| Compound | Symmetry | Case | Theory | Remark | Result |
|---|---|---|---|---|---|
| Ca3Ag2Ga | P4/mmm | +1% biaxial strain in the (100) plane | DFT-PBEsol | - | density of states within about 0.2 eV of the Fermi level 0.611 states/eV per atom; energy relative to the unstrained cell 1.279 meV/atom; mean in-plane stress, positive in tension 0.843 GPa |
| wurtzite-stannite Cu₂ZnGeSe₄ | - | ε_biax = +0.8% in the (100) plane | DFT-PBEsol | - | energy relative to the unstrained cell 0.960 meV/atom; mean in-plane stress, positive in tension 0.958 GPa |
| CoAg₃ | Pm3̄m, #221 | - | PET-OMat-S (machine-learned potential) | without LO-TO splitting | highest zone-center phonon frequency 177 cm⁻¹ |
| Hf₂TiO | Cc, #9 | - | MACE-MPA-0 (machine-learned potential) | - | lowest optical phonon at the zone centre (negative if imaginary) 62.52 cm⁻¹ |
| InAlSe3 | Cmc21 | +3% biaxial strain in the (010) plane | r²SCAN+D3(BJ) | - | energy relative to the unstrained cell 15.94 meV/atom; mean in-plane stress, positive in tension 3.240 GPa |
| PdHgF₆ | R3̄, #148 | - | TASK | doubtful | hole mass (harmonic mean over directions) 3.097 m_e |
| GeSn₂Zn₃O₆ | P4mm, #99 | under 1 GPa pressure | DFT (LDA) | - | calculated smallest direct gap 1.887 eV |
| Sr2Ir4InGe3 | P-4m2 | - | DFT-r2SCAN | - | formation energy -0.59 eV per atom |
| BaLi4Sb2 | R-3m | - | DFT-PBEsol | - | mean electron effective mass 0.37 electron masses |
| La₄Al₃ | R3̄, #148 | - | DFT-r2SCAN | - | elastic constant C33 89.52 GPa; elastic constant C44 15.03 GPa; Poisson's ratio (Hill average) 0.323; longitudinal speed of sound in a polycrystal 3.659 km/s; transverse speed of sound in a polycrystal 1.873 km/s; elastic Debye temperature 204.3 K |
| PbGe₄O₉ | C2, #5 | - | GW (G₀W₀@r²SCAN) | - | calculated band gap 5.47 eV |
| Cu3NiTe4 | P-43m | on the lattice of Cu3ZnTe4 | r²SCAN+rVV10 | - | density of states within about 0.2 eV of the Fermi level 0.622 states/eV per atom |
| Pt₃PdCo₄ | P4mm, #99 | ferromagnetic configuration | DFT-r2SCAN | - | net magnetic moment 1.20 μB per atom |
| HgBe₇S₅Se₃ | P3m1, #156 | - | r²SCAN+rVV10 | - | onset of strong absorption (10 per μm) 4.160 eV; reflectance at 589 nm 18.87 %; refractive index at 589 nm 2.535; extinction coefficient at 589 nm 0.040; refractive index at 193 nm 3.601; extinction coefficient at 193 nm 1.348 |
| Pd4NiAgSn2 | P4/nmm | on the lattice of Pd4AgAuSn2 | TPSS | - | density of states within about 0.4 eV of the Fermi level 0.588 states/eV per atom |
| NaNi₂In₂ | C2/m, #12 | with the lattice vectors of SrNi₂In₂ | DFT-HSE06 | - | bulk modulus 35 GPa |